TiO2 in the rutile structure with Ti partially replaced by Zn and Sb (4 and 8, respectively, in 12 formula units), lowest arrangement found, stress-free, space group P42/mnm, the ideal rutile cell's axes a ≤ b
functional: DFT-PBEsol
remark: the same calculation in r2SCAN+rVV10 missed its lab check; the gap is narrow, which makes responses unsure; undoped rutile TiO2 comes out much too soft
proportion of the ionic dielectric response along a arising from the soft phonon: 0.24
proportion of the ionic dielectric response along b arising from the soft phonon: 0.24
proportion of the ionic dielectric response along c arising from the soft phonon: 0.86